First-principles data

Q: What does hybrid DFT (HSE06) give for ordered In2Se0.5S0.5 (Amm2) (+1% (001) biaxial strain)?
A: The mean density of states in a window of roughly ±0.2 eV centred on E_F is 0.173 states/eV per atom, the strain energy per atom is 1.124 meV atom⁻¹ and the mean in-plane stress (negative in compression) is 0.671 GPa.

Q: What does DFT (r2SCAN) give for FeNiF6 (R-3) (on the lattice of FePdF6) (remark: doubtful: the cells may be in different spin or electronic states, so their differences needn't come from the stated change)?
A: The mean density of states in a window of roughly ±0.2 eV centred on E_F is 0.182 states/eV per atom and the near-E_F spin polarization is 99.97 %.

Task: estimate the hybrid DFT (HSE06) result for Pt4GeTe5 (R-3m) (-2.4% biaxial strain in the (11-20) plane).
Answer: mean density of states in a window of roughly ±0.2 eV centred on E_F 0.403 states/eV per atom

Task: estimate the DFT (LDA) result for CoCu2AuIn2 (P-4m2).
Answer: mean density of states in a window of roughly ±0.2 eV centred on E_F 0.495 states/eV per atom

Q: What does DFT-PBEsol give for NbCoSn (P-62m)?
A: The mean density of states in a window of roughly ±0.2 eV centred on E_F is 0.919 states/eV per atom.

Task: estimate the r2SCAN+SOC result for HfMn2As2 (I4/mmm).
Answer: mean density of states in a window of roughly ±0.2 eV centred on E_F 0.743 states/eV per atom

Task: estimate the DFT (LDA) result for Ge2TeSe6 (P-31m).
Answer: mean density of states in a window of roughly ±0.2 eV centred on E_F 0.175 states/eV per atom

Q: What does r2SCAN+D3(BJ)-ATM give for Y5O (R-3m)?
A: The mean density of states in a window of roughly ±0.2 eV centred on E_F is 0.870 states/eV per atom.